DFT results

defect chalcopyrite CdAl2Te4 by r²SCAN+rVV10 → formation energy -0.6 eV per atom
CsLaO2 (P63/mmc) by HSE06 → formation energy -2.6 eV per atom
Si1 Sr1 Zn1 (P63/mmc) by r2SCAN → formation energy -0.5 eV per atom
TaFeRu2 (Fm-3m) by PBE → formation energy -0.2 eV per atom
As1 Tl1 (C2/m) by r²SCAN+rVV10 → formation energy 0.0 eV per atom
Al1 Zr3 (Pm-3n) by PBE → formation energy -0.2 eV per atom
Al1 Nb2 Ni3 (R-3m) by r2SCAN → formation energy -0.4 eV per atom
Pd1 S6 Ta2 (C2/m) by r2SCAN → formation energy -0.9 eV per atom
In1 Lu1 Os2 (Fm-3m) by r2SCAN → formation energy 0.2 eV per atom
Br6 Na1 Sc1 Tl2 (Fm-3m) by r²SCAN+rVV10 → formation energy -1.5 eV per atom
Ge1 Mn2 (P-62m) by r2SCAN → formation energy -0.2 eV per atom
Fe1 Na2 O6 Te1 (P-1) by PBE → formation energy -1.2 eV per atom
Ca3 Mn5 N8 (P-4) by r2SCAN → formation energy -0.7 eV per atom
Gd7 Rh3 (P63mc) by r2SCAN → formation energy -0.6 eV per atom
H1 O2 Rh1 (P212121), spin-paired calculation by r²SCAN+rVV10 → formation energy -1.1 eV per atom
A15 Mo3Sn by r2SCAN → formation energy 0.1 eV per atom